First-principles data

- In₃NPAs [P3m1, No. 156]: HSEsol density of states within about 0.2 eV of the Fermi level 0.081 states/eV per atom
- Hf₅Ta₂ [I4/mmm, No. 139]: LAK density of states within about 0.2 eV of the Fermi level 1.316 states/eV per atom
- MgPt2In [Fm-3m]: SCAN density of states within about 0.2 eV of the Fermi level 0.378 states/eV per atom, mean Fermi velocity 9.398 10⁵ m/s
- NiPt₇ [Fm3̄m, No. 225], biaxially strained by +1% in the (001) plane: optB88-vdW density of states within about 0.2 eV of the Fermi level 1.745 states/eV per atom, spin polarisation near the Fermi level -24.50 %, largest spin moment on one atom 0.863 μB
- V3PtGeSi3 [P4mm]: hybrid DFT (HSE06) density of states within about 0.2 eV of the Fermi level 0.481 states/eV per atom
- In₂Y₂S [R3̄m, No. 166], biaxially strained by +2% in the (0001) plane: HSE12s+SOC density of states within about 0.2 eV of the Fermi level 0.515 states/eV per atom, energy relative to the unstrained cell 5.536 meV/atom, mean in-plane stress, positive in tension 1.583 GPa
- Ga3AlBi3N [Pmm2]: hybrid DFT (HSE06) density of states within about 0.2 eV of the Fermi level 0.246 states/eV per atom
- HgCu₃Ti₄ [I4/mmm, No. 139]: hybrid DFT (HSE06) density of states within about 0.2 eV of the Fermi level 0.924 states/eV per atom
- HfWNb2C4 [Pmmm]: DFT (PBEsol) density of states within about 0.2 eV of the Fermi level 0.329 states/eV per atom, shear modulus (Hill average) 212.1 GPa, Young's modulus (Hill average) 520.7 GPa, Poisson's ratio (Hill average) 0.228, longitudinal speed of sound in a polycrystal 7.327 km/s, transverse speed of sound in a polycrystal 4.351 km/s
- TiMo₂Se₆ [C2/m, No. 12], with the lattice vectors of Zr₂TiSe₆: HISS density of states within about 0.2 eV of the Fermi level 0.206 states/eV per atom
- TaNi2Cu [I-4m2], on the lattice of ZrNi2Cu: DFT-LDA density of states within about 0.2 eV of the Fermi level 0.956 states/eV per atom, mean Fermi velocity 2.032 10⁵ m/s, largest spin moment on one atom 0.000 μB
- MoN [P6₃/mmc, No. 194], [0001] axis strained uniaxially by +0.75%: DFT (r2SCAN) density of states within about 0.2 eV of the Fermi level 0.352 states/eV per atom, energy relative to the unstrained cell 1.186 meV/atom, uniaxial stress, positive in tension 5.044 GPa